Cu (space group Fm-3m), Mg-O pair (Mg on Cu's site and interstitial O), 108-site supercell, 4.07 Å apart, sharing 1 host neighbour, O beside 6 Cu by DFT (r2SCAN) → change in the relaxation volume on pairing 0.4 Å³, largest displacement of a host atom 0.21 Å, Bader charge of Mg 1.53 e, shortest Mg-Cu distance 2.51 Å, displacement of Mg off the lattice site 0.03 Å, Bader charge of O -1.14 e